We ran RPBE on double perovskite LaNaCs2Cl6 and found that its theoretical bandgap is 4.55 eV.